DFT results

Compound  Symmetry  System  Method  Result
Rb3OI  P6_3/mmc  (11-20)-oriented surface, 7.7 Å thick layer  DFT (r2SCAN)  specific surface energy 0.13 J m-2
magnesium aluminum oxide  Cmcm  magnesium-site silver (Ag_Mg), on 1 of 10 sublattice sites  evGW0@r2SCAN  theoretical occupied-unoccupied gap 3.659 eV
MgHfPtZn  F-43m  neutral nitrogen interstitial (N_i), supercell of 32 atoms  DFT (r2SCAN)  near-Fermi-level density of states (DOS, window half-width ≈ 0.4 eV) 0.331 states/eV per atom
Cu2SiSeTe2  Cmc2_1  (010)-oriented surface, 3.5 Å thick layer  DFT (r2SCAN)  EA 3.71 eV